| Compound | Space group | Functional | Remark | Result |
|---|---|---|---|---|
| Ba<sub>2</sub>Ca(BO<sub>3</sub>)<sub>2</sub> | R-3m | DFT (r2SCAN) | - | E<sub>hull</sub> 5 meV/atom; cohesive energy (E<sub>coh</sub>) 6.33 eV atom⁻¹; theoretical density 4.72 g/cm^3 |
| TiRhZn<sub>2</sub> | Pmmn | DFT (r2SCAN) | - | energy width ΔE of the hyperbolic window 0.00 eV; average interband contribution to Im(ε) in the 800–2500 nm range 29 |
| CrPd4Pt3 | Immm | DFT (r2SCAN) | - | Cr 3d projected DOS at the Fermi level (states/eV per Cr atom) 1.47; Pd 4d projected DOS at the Fermi level (states/eV per Pd atom) 1.31; Pt 5d projected DOS at the Fermi level (states/eV per Pt atom) 1.30 |
| KZnBe3F9 | P-6c2 | DFT (r2SCAN) | - | V<sub>zz</sub>(K) 2.13 ×10²¹ V/m²; electric field gradient asymmetry η at the potassium nucleus 0.00; magnitude of C<sub>Q</sub>(K) 3.11 MHz; highest nuclear quadrupole resonance frequency of potassium 1.55 MHz; V<sub>zz</sub>(Zn) 0.031 ×10²¹ V/m²; electric field gradient asymmetry η at the zinc nucleus 0.00 |
| La<sub>3</sub>MnGaSe<sub>7</sub> | P6<sub>3</sub> | r2SCAN+rVV10 | - | conduction-band effective mass parallel to the ab plane 10 m_e; m<sub>e</sub>*[001] 1.9 m_e |
| Li<sub>4</sub>ZnH<sub>6</sub> | Cc | DFT (r2SCAN) | - | V<sub>zz</sub>(Zn) 1.43 ×10²¹ V/m²; electric field gradient asymmetry η at the zinc nucleus 0.77; magnitude of C<sub>Q</sub>(Zn) 4.23 MHz; highest nuclear quadrupole resonance frequency of zinc 1.16 MHz |
| Y<sub>3</sub>Co<sub>4</sub>Ge<sub>4</sub> | Immm | DFT (r2SCAN) | - | net spin moment 0.16 μ_B/atom |
| NiMoF6 | R-3 | r2SCAN+U | - | stiffness matrix element C<sub>15</sub> 1.6 GPa |
| Ta<sub>2</sub>VO<sub>6</sub> | P-31m | r2SCAN+U | Some of its fitted couplings may be false, so none of these values can be relied on | mean local plus induced spin moment per V atom 3 μB |
| AuSeO<sub>3</sub> | P-1 | r2SCAN+rVV10 | - | m*<sub>e</sub> (∥ layers) 1.8 m_e; density of states effective mass for electrons 4.3 m_e; conduction-band effective DOS at 300 K 2.3e+20 per cm³; energy separation between the two lowest conduction bands 2.47 eV; effective mass (holes) 0.89 m_e; in-plane m<sub>h</sub>* 0.61 m_e |
| MgMn<sub>2</sub>S<sub>4</sub> | Imma | DFT (r2SCAN) | - | largest sphere-integrated spin magnetic moment 4.28 μB; min E(other magnetic orders) − min E(altermagnetic orders) -25 meV per magnetic atom |
| yttrium oxytelluride | Fddd | DFT (r2SCAN) | - | incompressibility 109 GPa |
| Ga<sub>7</sub>Al | Fm-3m | DFT (r2SCAN) | - | volume-normalized absorption cross section of a small nanosphere in water (400–700 nm) 1.5 μm²/μm³; volume-normalized absorption cross section of a small nanosphere in water (700–1350 nm) 0.44 μm²/μm³ |
| MnCuZnGa | Pmmm | DFT (r2SCAN) | - | energy width ΔE of the hyperbolic window 0.00 eV; average interband contribution to Im(ε) in the 800–2500 nm range 36 |
| CsKO | R3m | r2SCAN+rVV10 | - | Bader volume averaged over Cs sites 38.1 Å3; Bader volume averaged over K sites 21.6 Å3; Bader volume averaged over O sites 20.9 Å3 |
| SrLaZn<sub>2</sub> | P4/mmm | DFT (r2SCAN) | - | formation energy per atom -0.24 eV atom⁻¹ |